First-principles data

With r2SCAN+rVV10, we obtain for the NiCu3 (1 0 0) surface (space group I4/mmm) (thickness t = 3.6 Å) a work function of 4.91 eV.

With DFT-HSE06, we obtain for the neutral sulfur vacancy (V_S) (site 1 of 3) in Cd6S5Se (space group C2) (36-atom supercell) a calculated widest gap near the Fermi level of 2.269 eV and a calculated gap between filled and empty levels of 2.269 eV.